Calculations on the recoil ejection of In from the surface of bare bixbyite In2O3(111) (kick along the outward normal to the In atom, which has 5 In-O bonds to the surface and lies 0.87 Å below the highest atom, 1.78 nm² cell at 0 K, one trajectory after a recoil of 15.89 eV) with r2SCAN molecular dynamics yield a strongest attractive force pulling the indium atom back towards the surface of 4.98 eV/Å, an upward displacement of the In atom at maximum force of 1.85 Å, a trajectory angle to the surface normal upon detachment of the indium of 6 °, a lateral kinetic energy of the In atom as it clears the surface of 0.03 eV, a substrate kinetic energy as the indium atom escapes from the surface of 1.90 eV and a largest slab-atom displacement at the moment the ejected In comes clear of 2.66 Å.